First-principles data

inverse perovskite Sr₃SnO by MACE-MPA-0 (machine-learned potential) → volume 27.5 Å³ per atom
Sr₂TiSnO₆ [I4/m, no. 87] by r2SCAN+rVV10 → volume 12.5 Å³ per atom
Ca₄Cu₄SbAs₃ [I4mm, no. 107] by r2SCAN meta-GGA (remark: without LO-TO splitting) → highest zone-center phonon frequency 226 cm⁻¹
Ta₂CuAl₃ [R3̄m, no. 166] by MACE-MPA-0 (machine-learned potential) → shear modulus (Hill average) 101.8 GPa, Young's modulus (Hill average) 256.9 GPa, elastic constant C11 319.3 GPa, elastic constant C12 113.2 GPa, elastic constant C13 105.0 GPa, elastic constant C33 329.7 GPa
TiNiCu₂ [P4/nmm, no. 129] by HSE06 hybrid DFT → calculated band gap 0.00 eV
MgSnO₃ [R3̄c, no. 167] by HSE06 hybrid DFT → calculated smallest direct gap 3.875 eV
Cu₂InFeSe₄ [I4̄2m, no. 121] by GGA-PBEsol (remark: without LO-TO splitting) → highest zone-center phonon frequency 268 cm⁻¹
Mg₃HgO₄ [C2/m, no. 12] by r2SCAN meta-GGA → mean electron effective mass 0.29 electron masses